Computed values

According to MACE-MPA-0 (machine-learned potential), tetragonal ZrTiCu [P4/nmm] has a volume of 17.4 Å³ per atom.